First-principles data

[r²SCAN] Cr3B4 in Immm: cohesive energy per atom = 5.41 eV per atom